Calculated properties

We ran r2SCAN+rVV10 on tetragonal (P42/nmc) Hf0.5Zr0.5O2 with La on 6.25% of the cation sites and Ta on 6.25% of the cation sites (clamped to the polar phase's (001) plane at +2% biaxial strain, in its own lowest orientation, one quasi-random Hf14Zr14La2Ta2O64 cell) (remark: not checked against measurements; the tetragonal cell is distorted, and is tetragonal only on average) and found that its mean high-frequency relative permittivity is 4.68.

We ran r²SCAN on the recoil ejection of SiF from the surface of F-modified H-Si(110) (originally one H on each top Si, 0.8 F/nm² in place of H) (center-of-mass impulse on SiF along the outward normal, with its Si atom 1.31 Å below the highest atom and 3 Si-Si bonds to the substrate, cell area 1.25 nm², T = 0 K) (remark: Bader's method divides the host's own bonds unreliably) and found that its atoms-in-molecules (AIM) charge on the kicked Si before the impulse is 0.87 e and its pre-recoil average Bader net charge of the silicon atoms bonded to it is 0.33 e.

When the [WO₂F₄]²⁻/[WO₂F₄]³⁻ redox couple in water is calculated with PBE0-D3(BJ)/SMD//B3LYP-D4 with no outer waters and a literature proton hydration energy (remark: the same calculation in ωB97M-V/SMD missed its lab check; the method's mean absolute error on like measurements is 0.38 V), the standard redox potential (vs. SHE) is -2.16 V.

We ran PBEsol on HSE06 geometries on the cobalt interstitial (Coᵢ) in diamond-cubic germanium [Fd-3m] (at the experimental lattice, charge +1, S = 1, approximate Td symmetry) and found that its total spin population on the Co atoms is 1.49 electrons and its total spin population on the Ge atoms is 0.51 electrons.

We ran transition-state theory with Eckart tunneling on PBE0-D3(BJ)//ωB97X-D3(BJ) on the gas-phase protolysis MoCp2Cl2 + N2H4 → Mo(NH2NH)Cp2Cl + HCl (remark: the same calculation in ωB97M-V missed its lab check on rates) and found that its log₁₀ of the second-order rate constant (cm³ molecule⁻¹ s⁻¹) in the infinite-pressure limit at 100 °C is -29.2, its log₁₀ of the second-order rate constant (cm³ molecule⁻¹ s⁻¹) in the infinite-pressure limit at 200 °C is -26.2, its log₁₀ of the second-order rate constant (cm³ molecule⁻¹ s⁻¹) in the infinite-pressure limit at 300 °C is -24.2 and its log₁₀ of the second-order rate constant (cm³ molecule⁻¹ s⁻¹) in the infinite-pressure limit at 400 °C is -22.8.

We ran LC-ωPBE-D3(BJ)/SMD//B3LYP-D4 on Si–Si oxidation by ClO⁻(aq) in silicon modeled as the SiH(SiH₃)F-SiH₃ cluster (3 extra explicit H2O, [etchant] = 1 M, multistep oxidation pathway) (remark: this method missed its lab check; only the oxidant's O transfer was searched, and its Cl transfer may be much faster) and found that its maximum Gibbs energy rise from the reactants or any minimum to a later transition state at 25 °C is 59.6 kJ mol⁻¹ and its lg(k/s⁻¹) per bond from Eyring theory at 25 °C and c(etchant) = 1 mol/L is 2.4.

We ran HISS on a zirconium-on-scandium substitution (Zr_Sc) in cubic scandium sesquioxide [Ia-3] (Sc site in a shell of 6 O, mean radius 2.12 Å, charge states 0 and -1 with net moments of 1 μB and 0 μB respectively) (remark: one charge is never the lowest (negative U); such barriers missed their lab check, and real ones can be far lower) and found that its classical barrier for electron capture at charge state 0 (configuration-coordinate diagram) is 0.03 eV and its Marcus barrier for electron capture in charge state 0 is 0.03 eV.

We ran HSE on Ga on Mg's site next to a vacancy of Mg in MgO [Fm-3m] (charge +1, spin 1, about C2v symmetry, nucleus: Mg with 6 O at 2.01 to 2.23 Å, 2.23 Å from the atom with the most spin, mean of 2 alike) (remark: the isotropic part lacks core polarization) and found that its isotropic hyperfine constant a(²⁵Mg) is 2.82 MHz and its b(²⁵Mg) = (A∥ − a)/2 is -0.42 MHz.